At the DD-PBE0 on HSE06 geometries level, Cr(Al) in wurtzite aluminum nitride (charge -1, spin 2, about C3v symmetry, nucleus: Al with 4 N at 1.88 to 1.90 Å, 5.36 Å from the atom with the most spin, mean of 6 alike) shows a ²⁷Al quadrupolar coupling constant of 1.95 MHz and a spin-up minus spin-down electron count in the atom's Voronoi cell of 0.001 electrons. According to r²SCAN on HSE06 geometries, vanadium at the Al position in alpha-aluminum oxide (charge +1, spin 1/2, about C1 symmetry, nucleus: Al with 6 O at 1.84 to 1.98 Å, 3.55 Å from the atom with the most spin) has a ²⁷Al quadrupolar coupling constant of 2.36 MHz and a spin-up minus spin-down electron count in the atom's Voronoi cell of 0.004 electrons.